First-principles data

bare (-111) surface of monoclinic HfO2, surface O atom (bonded to 3 Hf, and to Sn of the adsorbate; 0.5 Å below the adsorbate-free surface's top heavy atom) beside the adsorbed product of the step Sn(NMe2)4 → Sn(NMe2)3* + NMe2*, θ = 0.76 nm⁻² by PBEsol ΔSCF on r2SCAN+rVV10 geometries (remark: its lab check passed, but had no case like this; the product may have lower forms) → O 1s binding energy (referenced to the vacuum level of the adsorbate-free surface, calibrated to one measured line) 535.53 eV, O 1s core-level shift with respect to the substrate line -0.12 eV
bare anatase-phase TiO2 (101) substrate, O atom (bonded to H and C; donating an H bond to O) of intact adsorbed hexafluoroacetylacetone (enol), θ = 0.86 nm⁻² by HSE06 ΔSCF on r2SCAN+rVV10 geometries (remark: its lab check passed, but had no case like this; at best metastable, as a reacted form is lower) → O 1s binding energy (referenced to the vacuum level of the adsorbate-free surface, calibrated to one measured line) 538.35 eV, O 1s core-level shift with respect to the substrate line 2.70 eV
α-cristobalite SiO2(101) with 4.9 single silanols per nm², surface O atom (bonded to Si, and to Fe of the adsorbate; 0.4 Å below the adsorbate-free surface's top heavy atom) beside the adsorbed product of the step O-Fe(C5H5)* + H2S → O-Fe(SH)* + CpH (earlier: FeCp2 binds at O-H and loses Cp as CpH), coverage 0.61 per nm² by HSE06 ΔSCF on r2SCAN+rVV10 geometries (remark: its lab check passed, but had no case like this; the product may have lower forms) → O 1s binding energy (referenced to the vacuum level of the adsorbate-free surface, calibrated to one measured line) 536.51 eV, O 1s core-level shift with respect to the substrate line -1.44 eV
unfunctionalized (10-10) face of ZnO in the wurtzite structure, O atom (in ClMoO2; bonded to Mo) of reacted MoO2Cl2 (split into ClMoO2 (on O and Zn) and Cl (on Zn)), θ = 0.75 nm⁻² by HSE06 ΔSCF on r2SCAN+rVV10 geometries (remark: its lab check passed, but had no case like this; other products may be lower) → O 1s binding energy (referenced to the vacuum level of the adsorbate-free surface, calibrated to one measured line) 535.98 eV, O 1s core-level shift with respect to the substrate line 0.61 eV
bare (-111) surface of monoclinic ZrO2, surface O atom (bonded to 3 Zr, and to Zr of the adsorbate; 0.4 Å below the adsorbate-free surface's top heavy atom) beside intact adsorbed Zr(NMe2)4, θ = 0.75 nm⁻² by r2SCAN ΔSCF on r2SCAN+rVV10 geometries (remark: its lab check passed, but had no case like this; at best metastable, as a reacted form is lower) → O 1s binding energy (referenced to the vacuum level of the adsorbate-free surface, calibrated to one measured line) 534.96 eV, O 1s core-level shift with respect to the substrate line -0.19 eV, initial-state O 1s chemical shift referenced to the substrate signal -0.11 eV, final-state (screening) contribution to the O 1s binding energy shift from the substrate line -0.08 eV
bare a-Al2O3, surface O atom (bonded to 2 Al, and to W of the adsorbate; 0.1 Å above the adsorbate-free surface's top heavy atom) beside reacted WF6 (split into F5W (on Al and O) and F (on Al)), θ = 0.90 nm⁻² by HSE06 ΔSCF on r2SCAN+rVV10 geometries (remark: its lab check passed, but had no case like this; one small patch, and a learned potential made the glass; other products may be lower) → O 1s binding energy (referenced to the vacuum level of the adsorbate-free surface, calibrated to one measured line) 537.73 eV, O 1s core-level shift with respect to the substrate line 0.90 eV